DFT results

Sr2ZrHfO6 (P4/mcc, #124) was studied in PBE, where its energy relative to the I4/m order equals 0.348 meV/atom.
Sr2TiSnO6 (P4/mcc, #124) was studied in LDA (remark: doubtful: it includes the strain energy of another functional's geometry), where its energy relative to the I4/m order equals 8.350 meV/atom.
Sr2ZrSnO6 (P4/mcc, #124) was studied in LDA (remark: doubtful: it includes the strain energy of another functional's geometry), where its energy relative to the I4/m order equals 8.039 meV/atom.